First-principles data

- rhombohedral Bi₂Se₃ (#166), +1.6% biaxial strain in the (0001) plane: mBJ computed smallest direct gap 0.536 eV [measured: unstrained Bi2Se3 (tetradymite, R-3m): band gap 0.27 eV (298 K)]